compound & functional & remark & segregation energy from the same defect in bulk CuAl2 (negative if bound) [eV] \\
\hline
diffusion of the interstitial H along the (101)[010] symmetric tilt grain boundary in θ-CuAl2 & RPBE & not checked against measurements; a lower structure of the clean boundary exists & -0.06 \\